First-principles data

In4Sb3P (P-43m) / PBEsol+D3(BJ) (remark: doubtful: it includes the strain energy of another functional's geometry) / ΔE_mix vs. F-43m InP and F-43m InSb: 33.82 meV atom⁻¹
BaAgIn2 (R3m) / WC / volume per atom: 29.8 Å^3/atom
2H-SiC (P63mc), +1.2% uniaxial strain along [1-100] / r2SCAN meta-GGA / E_strain: 2.310 meV atom⁻¹ / longitudinal stress in uniaxial tension (+) or compression (−): 6.047 GPa
ScRh3B2 (P6/mmm), +1.5% shear strain between [0001] and [1-100] / HSE06 hybrid DFT / density of electronic states g(E) within roughly 0.2 eV on either side of the Fermi level: 0.283 states/eV per atom / E_strain: 1.108 meV atom⁻¹ / shearing stress (τ): 1.911 GPa